A surface Cu atom (bonded to 9 Cu, and to C of the adsorbate; 0.2 Å above the adsorbate-free surface's top heavy atom; one of 2 alike) beside the adsorbed product of the step Mo(CO)6 → Mo(CO)5* + CO* on pristine Cu(111) (θ = 1.14 nm⁻²) was studied in r2SCAN+rVV10 (remark: the product may have lower forms), where its shortest bond length Cu-Cu equals 2.49 Å, its longest bond length Cu-Cu equals 2.61 Å and its bond length Cu-C (to the adsorbate) equals 2.45 Å.